Calculated properties

formula & symmetry & case & theory & remark & specific surface energy [J/m^2] \\
\hline
tungsten disulfide (WS₂) & P-62c, No. 190 & (0001) facet & r2SCAN+D4 & - & 0.14 \\
Na₅IO₆(1 1 0) & C2/m, No. 12 & - & DFT-r2SCAN & - & 0.73 \\
K₂Sr₁₄Ge₃Te₉(10-10) & R3, No. 146 & - & r2SCAN+rVV10 & - & 0.61 \\
Ni₂Zn₃Sn₂(0001) & P6₃/mmc, No. 194 & treated as non-magnetic & DFT-r2SCAN & - & 0.82 \\
HfZr₂P(1 1 0) & P4₂/n, No. 86 & - & DFT-r2SCAN & - & 1.92 \\
Al₃₂BiAs₃₁(1 1 0) & P-43m, No. 215 & - & DFT-r2SCAN & - & 0.82 \\
Y₅RhSn₄(0 4 1) & Cmcm, No. 63 & - & DFT-r2SCAN & - & 0.92 \\
YHfTaB₆(30-32) & P-6m2, No. 187 & - & DFT-r2SCAN & - & 2.76 \\
ZrPd2 & I4/mmm & (103) surface & DFT-r2SCAN & - & 1.83 \\
Ti7N8 & Fm-3m & (100) surface & DFT-r2SCAN & - & 1.40 \\
La3BiO6 & Ia-3 & (110) surface & DFT-r2SCAN & - & 0.72 \\
KPtGa₆(1 0 2) & P4/mmm, No. 123 & - & r2SCAN+rVV10 & perhaps lowered by a distortion & 0.96 \\
HfZr₂(11-20) & P6/mmm, No. 191 & - & DFT-r2SCAN & - & 1.96 \\
TaW₅Si₂(0 0 1) & Pmma, No. 51 & - & DFT-r2SCAN & - & 1.96 \\
NbPtAl & F-43m & (110) surface & DFT-r2SCAN & - & 2.38 \\
Mn2NiPd5 & Cmmm & (110) surface & DFT-r2SCAN & - & 1.74 \\
copper metasilicate (CuSiO₃) & P4/mbm, No. 127 & (3 1 0) facet & r2SCAN+U+rVV10 & perhaps lowered by a distortion & 0.23 \\
aluminum sulfide (Al₂S₃) & P31c, No. 159 & (10-12) facet & r2SCAN+rVV10 & perhaps lowered by a distortion & 0.75 \\
Ti₂GaAl₄Si(0 1 1) & Cmmm, No. 65 & - & DFT-PBEsol & - & 1.59 \\
TiNiSb & F-43m & (331) surface & DFT-r2SCAN & - & 1.23 \\
CaMgPCl(20-21) & P6₃mc, No. 186 & - & DFT-r2SCAN & may be polar & 0.69 \\
TlMg₁₂Zn₃Se₁₆(1 1 0) & I-43m, No. 217 & - & DFT-r2SCAN & may be polar & 0.46 \\
Sr₈Al₁₂SbO₂₄I(2 1 1) & P-43m, No. 215 & - & DFT-r2SCAN & may be polar & 1.29 \\
Pd₄AuHg₃(1 1 3) & P4/mmm, No. 123 & - & DFT-r2SCAN & - & 1.09 \\
Ra7Ba25O32 & R-3m & (10-11) surface & DFT-r2SCAN & - & 0.39 \\
MnPd3 & P63/mmc & (20-21) surface & DFT-r2SCAN & - & 1.57 \\
LaAlN₂(01-12) & P3₁21, No. 152 & - & r2SCAN+rVV10 & - & 1.90 \\
BaSrAlTaO₆(1 1 2) & P4/nmm, No. 129 & - & DFT-r2SCAN & - & 1.41 \\
Al₁₂O₁₇(10-11) & P6₃mc, No. 186 & - & DFT-r2SCAN & perhaps lowered by a distortion & 1.60 \\
Zr₆N₅(1 0 -1) & C2/m, No. 12 & - & DFT-r2SCAN & - & 1.60 \\
PtCu₂Be₈Zn(01-15) & R3m, No. 160 & - & DFT-r2SCAN & - & 2.32 \\
YRh2 & P63/mmc & (10-11) surface & DFT-r2SCAN & - & 1.92 \\